- α-cristobalite SiO2 (101) with silanol number αOH = 4.9 nm⁻² (single silanols), surface O atom (bonded to Si, and to Si of the adsorbate; level with the adsorbate-free surface's top heavy atom) beside the adsorbed product of the step O-H* + SiH2(NEt2)2 → O-SiH2(NEt2)* + HNEt2, areal coverage of 0.61 per square nanometer: r²SCAN+rVV10 (remark: the product may have lower forms) bond length O-Si 1.61 Å, bond length O-Si (to the adsorbate) 1.63 Å
- Si(100)-(2×1), with one OH and one H on each dimer, and every OH on the same side of the row, surface O atom (bonded to Si; accepting an H bond from N, accepting an H bond from O; level with the adsorbate-free surface's top heavy atom) beside reacted Sn(NMe2)4 (split into C6H19N3Sn (with H from the slab, on Si) and C2H6N (on Si)), coverage 0.85 per nm²: r²SCAN+rVV10 (remark: other products may be lower) bond length O-Si 1.60 Å, hydrogen-bond length from H to its acceptor (accepted from O) 1.79 Å, hydrogen-bond length from H to its acceptor (accepted from N) 1.51 Å
- beta-silicon nitride, Hf_Si–O_N, net charge -3, C1 with pseudo-Cs symmetry: HSE06 at r²SCAN's lattice bond length O-Si (at the defect) 1.629 Å